At the DFT-r2SCAN level, SrIr3Ge2 in P6/mmm shows a R(450 nm) of 48 %, a R(550 nm) of 64 %, a R(633 nm) of 61 % and a R(650 nm) of 62 %. At the DFT-r2SCAN level, NaRhUSe3 in Cmcm shows a mean atoms-in-molecules (AIM) charge on Na of 0.88 e, a mean atoms-in-molecules (AIM) charge on Rh of -0.16 e, a mean atoms-in-molecules (AIM) charge on U of 1.83 e and a mean atoms-in-molecules (AIM) charge on Se of -0.85 e. At the r2SCAN+rVV10 level, Hg2Sb3I in C2/c shows a closest Hg–Sb contact distance of 2.72 Å and a closest Hg–I contact distance of 3.27 Å. According to r2SCAN+rVV10 shifted to the HSE06 gap, ScSb3Te6 in R-3m has a calculated energy difference ΔE (absorption onset minus band gap) of 0.32 eV, an E_onset (direct absorption, α = 10/μm) of 1.48 eV, a 589 nm absorption coefficient due to k-conserving transitions of 62 per μm and a theoretical maximum power conversion efficiency of a 0.5 μm thick solar cell from direct absorption of 24.2 %. According to DFT-r2SCAN, La2Ru2Ga in Cmce has a heat of formation of -0.5 eV/atom. According to DFT-r2SCAN, Ta4NiSi in I422 has a tantalum 5d density of states at the Fermi energy per eV per tantalum atom of 0.48, a nickel 3d density of states at the Fermi energy per eV per nickel atom of 0.45 and a silicon 3p density of states at the Fermi energy per eV per silicon atom of 0.056. According to DFT-r2SCAN, LaFeC in C2/m has a carbon 2p occupation number per atom of 3.3 and a centre of gravity of the occupied C 2p states with respect to the Fermi energy of -3.97 eV. According to r2SCAN+U, BaMn(PO4)2 in C2/m has a maximum spin moment within an atomic sphere of 2.54 μ_B. According to DFT-r2SCAN, Zr4CoRu3 in P4/mmm has an EFG tensor eigenvalue V_zz for Co of 0.45 ×10²¹ V/m², a (V_xx − V_yy)/V_zz at the Co site of 0.00, a Co quadrupolar coupling constant C_Q (absolute value) of 4.52 MHz and a highest Co NQR frequency of 0.970 MHz. According to DFT-r2SCAN, Nb5Pd2 in I4/mmm has a real relative permittivity (n² − k²) at 633 nm of -0.22 and an Im(ε) at 633 nm of 27. At the DFT-r2SCAN level, Ca3Pt3Al in Cmcm shows a CIELAB lightness L* of 73, a CIE 1976 a* coordinate of 7, a b* of 10 and a CIELAB chroma C* of 13. At the r2SCAN+U level, CoMnIO6 in P-31c shows a hull distance of 42 meV atom⁻¹, a volumetric mass density of 5.64 g/cm3 and a formation enthalpy with spin-orbit coupling of -1.052 eV/atom. At the r2SCAN+rVV10 level, C11H17CoNO7S2 in C2/c shows a hull distance of 210 meV atom⁻¹, a cohesive energy of 4.56 eV/atom and a volumetric mass density of 1.73 g/cm3. At the r2SCAN+rVV10 level, C14H14Cl2N4Pb in P2/c shows a band gap pressure coefficient of -223 meV/GPa, a calculated hydrostatic deformation potential of the gap (dE_g/dlnV) of 2.24 eV, a calculated rate of change of the minimum vertical gap with the natural logarithm of volume of 2.23 eV and a bulk modulus (K) of 10.0 GPa. At the DFT-r2SCAN level, Mg3Ni in P42/mnm shows a shear modulus G of 23.0 GPa, a modulus of elasticity of 60.5 GPa, a Poisson's ratio (μ) of 0.32, a volumetric mass density of 2.79 g/cm3, a bulk modulus (K) of 54.9 GPa and a universal anisotropic index of 1.3. According to DFT-r2SCAN, HfZn2Sn in P4/mmm has an average atomic basin volume of hafnium from Bader analysis of 15.6 Å3, an average atomic basin volume of zinc from Bader analysis of 16.3 Å3 and an average atomic basin volume of tin from Bader analysis of 22.9 Å3. According to DFT-r2SCAN, Y3Ir2Si4 in C2/m has a stiffness matrix element C46 of 1.3 GPa. According to r2SCAN+U, V4OF11 in P-1 has a closest V–O contact distance of 1.63 Å and a closest V–F contact distance of 1.90 Å. At the DFT-r2SCAN level, La2RhIrGa4 in Amm2 shows a worst-axis resistivity scaling figure of merit ρ_0 × λ of 17.3 ×10⁻¹⁶ Ω m². At the DFT-HSE06 level, CsTlCeCl6 in P-31c shows a calculated E_g (direct) of 2.63 eV, a calculated SOC-corrected band gap of 2.49 eV and a calculated minimum direct band gap with spin-orbit coupling of 2.49 eV. At the DFT-r2SCAN level, Ru4Ir3 in P63/m shows a ħω_p of 6.29 eV, an RMS Fermi velocity of 5.27 ×10⁵ m/s, a ρλ of 7.08 ×10⁻¹⁶ Ω m², a smallest intraband plasma frequency of 5.66 eV, a ħω_p (max) of 7.40 eV and an electrical resistivity times electron mean free path (ρ·λ) for transport along the best axis of 4.96 ×10⁻¹⁶ Ω m². At the r2SCAN+rVV10 level, Au2BiSb in Pmmn shows an imaginary dielectric function ε_2 (interband only) at 0.5 eV of 97, an imaginary dielectric function ε_2 (interband only) at 0.75 eV of 58, an imaginary dielectric function ε_2 (interband only) at 1 eV of 30, an imaginary dielectric function ε_2 (interband only) at 1.25 eV of 21, an imaginary dielectric function ε_2 (interband only) at 1.5 eV of 18 and an imaginary dielectric function ε_2 (interband only) at 2 eV of 16. According to DFT-r2SCAN, calcite-type ytterbium borate has a volumetric mass density of 6.75 g/cm3. According to r2SCAN + SOC, EuSbO2Cl in Cmcm has a total spin magnetisation (μ₀M_spin) of 0.89 T.